Task: estimate the PET-MAD-S 1.6 (machine-learned potential) result for Sn2InPd2Au (P-3m1, no. 164).
Answer: elastic tensor component C44 2.30 GPa and ν (Hill average) 0.445

Q: What does PET-OMAD-S (machine-learned potential) give for ScMg3B8 (P6/mmm, no. 191)?
A: The elastic tensor component C44 is 89.41 GPa, the maximum zone-centre phonon frequency ω_max of the modelled cell is 792.9 cm-1, the formation energy referenced to the P6/mmm phases of MgB2 and ScB2 is 11.98 meV per atom, the ν (Hill average) is 0.170, the longitudinal wave velocity of the polycrystalline aggregate is 10.80 km/s and the v_t (polycrystal) is 6.814 km/s.